Calculated properties

| Crystal | Space group | Case | Theory | Remark | Result |
|---|---|---|---|---|---|
| TiCu2Zn | Fm-3m | on the lattice of ZrCu2Zn | PBEsol | - | calculated VBM–CBM gap 0.00 eV |
| CaF2-type CoSi2 | - | +1% equibiaxial strain in (111) | CHGNet 0.3.0 (machine-learned potential) | - | ΔE vs. the undeformed cell 0.952 meV atom⁻¹; mean in-plane stress σ∥ (positive = tensile) 1.036 GPa |
| ordered Li0.5Na0.5NbS3 | Pmm2, No. 25 | - | r2SCAN | without LO-TO splitting | maximum zone-center phonon frequency (no LO-TO splitting) 511 cm-1 |
| In3BP3As | Cm, No. 8 | - | HSE06 | - | calculated VBM–CBM gap 0.71 eV |
| AlZnMo4C2 | P-6m2, No. 187 | - | r2SCAN | - | bulk resistivity at room temperature 18.8 micro-ohm cm |
| Ti2ZrS5Se | P3m1, No. 156 | - | r²SCAN+D3(BJ) | - | lowest Γ-point phonon frequency excluding acoustic modes (imaginary reported as negative) 27.61 cm-1 |
| ZnHgBeTe3 | Imm2, No. 44 | - | MS0 | - | directionally averaged hole effective mass (harmonic mean) 0.188 mₑ |
| NiCoLiGe | F-43m, No. 216 | - | HSE06 | - | density of states N(E) averaged over approximately EF ± 0.4 eV 0.326 states/eV per atom; highest Γ-point phonon frequency of the simulation cell 492.0 cm-1 |
| ordered In0.4Ga0.2Al0.4N | R3m, No. 160 | - | PET-MAD-S 1.6 (machine-learned potential) | - | E_form -0.73 eV per atom |
| YTa2Rh3 | P4/mmm | - | HSEsol | - | bulk modulus K 162 GPa |
| Pt3CdO6 | Cmmm, No. 65 | - | BEEF-vdW | doubtful: it includes the strain energy of another functional's geometry | E_form -0.68 eV per atom |
| FrAgCu2Se2 | C2/m | +2% biaxial strain in the (010) plane | PBEsol | - | lowest Γ-point phonon frequency excluding acoustic modes (imaginary reported as negative) 35.81 cm-1; mean electronic dielectric constant ε∞ 5.379; n_avg (long-wavelength limit, mean over directions) 2.319 |
| Co2GaAl | P4/mmm | - | r2SCAN | - | single-crystal elastic constant C13 154.0 GPa; single-crystal elastic constant C33 294.8 GPa; single-crystal elastic constant C44 146.8 GPa; Poisson's ratio (Voigt–Reuss–Hill average) 0.272; polycrystalline P-wave velocity 6.636 km/s; transverse acoustic velocity vT in polycrystalline form 3.716 km/s |
| CsBrF6 | R-3m | +2.25% biaxial strain in the (11-20) plane, other dimensions held | SG4 | - | lowest Γ-point phonon frequency excluding acoustic modes (imaginary reported as negative) -30.26 cm-1 |
| Dy2CuAu | Fm-3m | - | SCAN+rVV10 | - | net spin moment 2.43 μ_B/atom |
| VTa2 | I4/mmm, No. 139 | keeping the Ta2Nb lattice | PBEsol | - | density of states N(E) averaged over approximately EF ± 0.2 eV 1.685 states/eV per atom; mean Fermi speed 3.698 10⁵ m/s |